Simulation summary

* cubic MnAu2Ga in No. 225, ε_[110] = +2.4%, uniaxial: SCAN+rVV10 magnetization M 1.0 Bohr magnetons per atom
* tetragonal YGaAs2 in No. 115: AM05 lowest ω_opt(Γ) (< 0 if imaginary) 44.27 cm-1